Simulation summary

An O atom (neighbours Ga at 1.86 Å (which has 5 O), Zn at 1.91 Å (4 O), In at 2.06 Å (5 O); 2.53 Å from the defect) at an O vacancy (charge +2; the missing O was bonded to 1 In and 2 Ga; nearest metals In at 1.8 Å, Ga at 1.9 Å, Ga at 2.2 Å, Ga at 3.5 Å and Zn at 3.7 Å) in amorphous InGaZnO_x (In/Ga/Zn molar ratio 1/2/1) (1 eV smearing, energy calibration from the experimental ZnO peak position) was studied in r²SCAN with half a core hole (remark: such values missed their lab check; a learned potential made the glass; includes a lasting rearrangement of the glass), where its O K-edge XAS peak position (5th of 6 peaks) equals 543.7 eV and its O K-edge XAS peak position (6th of 6 peaks) equals 547.2 eV.